Mn2CoPt2Ni3 (Amm2) by mBEEF (remark: doubtful: it includes the strain energy of another functional's geometry) → heat of formation -0.3 eV atom⁻¹